First-principles data

Task: estimate the hybrid DFT (HSE06) result for YZnAsO (P4/nmm).
Answer: magnetic moment per atom 0.00 Bohr magnetons per atom

Task: estimate the r2SCAN+rVV10 result for Ba3 Bi1 Br2 (Immm).
Answer: magnetic moment per atom 0.00 Bohr magnetons per atom